First-principles data

Calculations on MnAlSi (space group Pnma) with PBEsol yield a B$_0$ of 186 GPa.
Calculations on Cu$_3$AsSe$_4$ (space group P$\bar{4}$3m) (uniaxial strain ε = -3% along [001]) with LDA yield a D(E) averaged from about 0.2 eV below to about 0.2 eV above E$_F$ of 0.423 states/eV per atom.